DFT results

SrLa7Cr4Ru4O24 (space group P1) / r2SCAN meta-GGA / bulk modulus B 186 GPa
LaZnSbTe (space group No. 164) / r2SCAN+rVV10 / bulk modulus B 30 GPa
Ti4Sb2S11 (space group No. 143) / r2SCAN+rVV10 / bulk modulus B 25 GPa
Ga3Al2O6(AsO4) (space group No. 148) / r2SCAN meta-GGA / bulk modulus B 131 GPa